## Si3N4 (space group P63/m), β-Si3N4-type structure, in shear on (01-10) along [2-1-10], other stresses relaxed
RPBE results
true shear stress at a shear strain of 19.2%: 19.0 GPa
true shear stress at a shear strain of 19.7%: 18.9 GPa
true shear stress at a shear strain of 20.1%: 18.0 GPa
true shear stress at a shear strain of 21%: 15.3 GPa

## GaN (space group P6₃mc), B4 structure, fully relaxed (pure) shear in the (112̄0)[0001] system
PBEsol results
true shear stress at a shear strain of 1.4%: 1.28 GPa
true shear stress at a shear strain of 3.5%: 3.19 GPa
true shear stress at a shear strain of 7%: 6.35 GPa
true shear stress at a shear strain of 10.5%: 9.46 GPa
true shear stress at a shear strain of 14%: 12.5 GPa
true shear stress at a shear strain of 17.5%: 15.4 GPa

## AlN (space group P63mc), ordered alloy with B on 1 of 8 Al sites, wurtzite structure, neutral Al7BN8 cell of symmetry P3m1, in shear on (10-10) along [-12-10], other stresses relaxed
r2SCAN results
true shear stress at a shear strain of 12.6%: 15.1 GPa

## Ta (space group Im-3m), in shear on (123) along [11-1], other stresses relaxed
RPBE results
remark: the structure may change to another form before the highest stress
true shear stress at a shear strain of 11.4%: 4.46 GPa
true shear stress at a shear strain of 12.2%: 4.57 GPa
true shear stress at a shear strain of 14%: 5.17 GPa
true shear stress at a shear strain of 17.5%: 6.93 GPa
true shear stress at a shear strain of 21%: 8.53 GPa
true shear stress at a shear strain of 23.4%: 9.03 GPa

## Si (space group Fd3̄m), ordered alloy with Sb substituting for 1 of 16 Si atoms, charge-neutral Si₁₅Sb cell with F4̄3m symmetry, sheared on the (111) plane in the [112̄] direction, remaining stresses relaxed to zero
RPBE results
true shear stress at a shear strain of 42%: 6.46 GPa
true shear stress at a shear strain of 45.5%: 6.17 GPa

## CoSi₂ (space group Fm3̄m), fluorite-type structure, under a constant hydrostatic pressure of 4 GPa, in shear on (001) along [110], other stresses relaxed, stress and strain counted from the hydrostatic state
r2SCAN results
true shear stress at a shear strain of 1.4%: 1.47 GPa
true shear stress at a shear strain of 3.5%: 3.70 GPa
true shear stress at a shear strain of 7%: 7.17 GPa
true shear stress at a shear strain of 10.5%: 9.89 GPa

## MgO (space group Fm3̄m), under (111)[112̄] shear, all other stress components relaxed
PBEsol results
true shear stress at a shear strain of 1.4%: 1.62 GPa
true shear stress at a shear strain of 3.5%: 4.08 GPa
true shear stress at a shear strain of 7%: 8.19 GPa
true shear stress at a shear strain of 10.5%: 12.1 GPa
true shear stress at a shear strain of 14%: 15.8 GPa
true shear stress at a shear strain of 17.5%: 19.0 GPa

## Rh (space group Fm3̄m), shear plane (111), shear direction [112̄], constant isotropic confining pressure 8 GPa, all other stresses relaxed, stress and strain zeroed after pressurization
PBEsol results
true shear stress at a shear strain of 1.4%: 2.27 GPa
true shear stress at a shear strain of 3.5%: 5.49 GPa
true shear stress at a shear strain of 7%: 10.1 GPa
true shear stress at a shear strain of 10.5%: 13.4 GPa
true shear stress at a shear strain of 12.2%: 14.4 GPa
true shear stress at a shear strain of 14%: 14.9 GPa